Formula; System; Theory; Remark; FS segregation energy with the solute staying at the site exposed by cleavage, substitutional site in bulk Cu as zero (negative = bound) [eV]
Co-doped Σ13 (320)[001] symmetric tilt grain boundary in fcc Cu; 1 solute atom per 0.69 nm²; r²SCAN; not checked against measurements; 0.24